With MACE-MPA-0 (machine-learned potential), we obtain for neutral Liᵢ in cubic AlIn₃P₄ (space group P-43m) (32 atoms per supercell, pure elements as reference) an E_form of -0.41 eV.
Calculations on a neutral S vacancy (next to 2 Pt and 1 S) in PtPdSe2S2 (space group P-1) (24-atom cell, from the pure elements) with PBEsol (remark: doubtful: it includes the strain energy of another functional's geometry) yield an E_form of 3.00 eV.
With r2SCAN+rVV10, we obtain for neutral V_Te (3-fold site) in rhombohedral Sb₂SnTe₄ (space group R-3m) (28 atoms per supercell, pure elements as reference) an E_form of 1.80 eV.
With r2SCAN+rVV10, we obtain for neutral V_Al (14-fold site) in orthorhombic Al₃CoRu₂ (space group Cmmm) (24 atoms per supercell, pure elements as reference) an E_form of 4.71 eV.
Calculations on neutral V_S (next to 4 Bi and 2 Sb) in a sheet of Bi₃S₃SbTe₃ (20 atoms per supercell, pure elements as reference) with RPBE yield an E_form of 1.60 eV.
With PET-OMat-S (machine-learned potential), we obtain for neutral Si_Ge (next to 1 Pb and 3 Si) in trigonal Ge₂PbSi (space group P3m1) (32 atoms per supercell, pure elements as reference) an E_form of 0.26 eV.
With LDA, we obtain for a neutral Al vacancy in AlBN2 (space group P3m1) (under -1% of biaxial strain in the (0001) plane, 36-atom cell, from the pure elements) (remark: doubtful: it includes the strain energy of another functional's geometry) an E_form of 8.20 eV.
Calculations on a neutral Cd vacancy in CdInAlO4 (space group R3m) (28-atom cell, from the pure elements) with PBE yield an E_form of 4.48 eV.
With SevenNet-l3i5 (machine-learned potential), we obtain for neutral V_K (6-fold site) in tetragonal K₅Te₃ (space group I4/m) (potassium-rich, 32 atoms/cell) an E_form of 1.21 eV.
Calculations on neutral V_O (4-fold site) in orthorhombic O₄SiSn (space group Cmmm) (+1.5% biaxial strain in the (010) plane ({110} in the parent tetragonal cell), 24-atom supercell, referenced to the pure elements) with MACE-MPA-0 (machine-learned potential) yield an E_form of 3.60 eV.
Calculations on neutral Vac_V in rutile O₂V (vanadium-rich, 24 atoms/cell) with PBEsol yield an E_form of 4.67 eV.
Calculations on neutral Si_Ge (site 1 of 5) in monoclinic GeSi (space group Cm) (germanium-rich, 30 atoms/cell) with r2SCAN (remark: doubtful: it includes the strain energy of another functional's geometry) yield an E_form of -0.01 eV.